First-principles data

Within r2SCAN+rVV10, the reaction MoCl5 → MoCl4* + Cl* at a full inhibitor layer of hexafluoroacetylacetone (enol) (bound by Hhfac → C5HO2F6* + ½ H2; 2.8 per nm²) on bare TiN(100) slab (1.78 nm² cell) (remark: an unconfirmed saddle) is found to have a QTAIM charge of the reacting Ti atom at the transition state of 1.91 e, a QTAIM charge of the reacting Mo atom at the transition state of 1.88 e and a QTAIM charge of the reacting Cl atom at the transition state of -0.70 e.